First-principles data

formula  method  remark  electrode work function (WF) after interface cleavage [eV]
Ba3Ir/a-Al2O3  DFT-r2SCAN  a learned potential made the glass  2.291